{"compound": "initially clean (100) surface of cubic TaN after 10.4 N per nm² were each replaced by 2 O", "system": "cell area 0.77 nm²", "method": "RPBE//r²SCAN+rVV10", "remark": "a rebuilt layer, which a real surface needn't reach; r2SCAN+rVV10's magnetism here may be an artefact; the slab may be too thin; the starting surface has a lower form", "work function [eV]": 5.11, "change in work function from the unmodified surface [eV]": 2.16}
{"compound": "wurtzite OZn", "system": "Re_Zn, charge +3, spin 1, about C3v symmetry, nucleus: O with 1 Re at 2.00 Å and 3 Zn at 2.09 Å, 2.0 Å from the atom with the most spin", "method": "DFT-HSE06", "net p spin on the atom (in its PAW sphere) [electrons]": 0.072}
{"compound": "β-phase Si3N4 (0001) surface with areal densities of 6.0 NH2/nm² and 6.0 NH/nm²", "system": "band of the bend of CH bonded to two C (mixed with the C-C stretch of CH bonded to two C; the 4th highest in wavenumber of 9 such; one mode per cell) at the reacting site after the step N-H* + SiPh(OMe)3 → N-SiPh(OMe)2* + MeOH, simulation cell of 1.5 nm²", "method": "DFT-PBEsol", "remark": "not checked against measurements; the product may have lower forms", "infrared intensity (per cell, field normal to the surface) [km/mol]": 1.2}
{"compound": "gas-phase conversion of SiF4 to SiF3NHN(CH3)2 via protonolysis by (CH3)2NNH2 with release of HF", "method": "ωB97X-D3(BJ)", "activation entropy at 298 K and 1 bar (from separated reactants, singlet path) [J/(mol K)]": -162.4, "zero-point contribution to the activation enthalpy (from separated reactants, singlet path) [kJ/mol]": -5.7}